Calculated properties

With RPBE//rev-vdW-DF2, we obtain for the reaction cyclo[CH(CH(CH3)2)CH2CH2CH(CH3)CH2CH2]* → cyclo[C(CH(CH3)2)CH2CH2CH(CH3)CH2CH2]* + H* on Ru(10-15) (remark: not checked against measurements) a reaction energy with each species adsorbed separately of 0.16 eV.

With RPBE//rev-vdW-DF2, we obtain for *CH₂NC + *O → *CHNC + *OH on Mo(111) (remark: not checked against measurements) a reaction energy with each species adsorbed separately of 0.00 eV.